At the r²SCAN level, a (112)-oriented surface of MnFeCo2 (P4/mmm) shows a surface energy of 2.71 J/m².
According to r²SCAN, a (110)-oriented surface of Na5Zr2F13 (C2/m) has a surface energy of 0.47 J/m².
At the r²SCAN+rVV10 level, a (41-50)-oriented surface of AgCN (R3m) shows a surface energy of 0.17 J/m².
At the r²SCAN level, a (01-18)-oriented surface of Ti5Al2CN2 (R-3m) shows a surface energy of 2.08 J/m².
According to r²SCAN+rVV10, a (221)-oriented surface of double perovskite Cs2AgAsCl6 has a surface energy of 0.34 J/m².
At the r²SCAN level, a (10-11)-oriented surface of Ti4Al2ON (P-3m1) shows a surface energy of 1.78 J/m².
At the r²SCAN+rVV10 level, the (103) surface of ZnTa2O6 (P42/mnm) shows a surface energy of 1.50 J/m².
At the r²SCAN level, a (111)-oriented surface of SrLaTa2O3N3 (Cm) shows a surface energy of 1.56 J/m².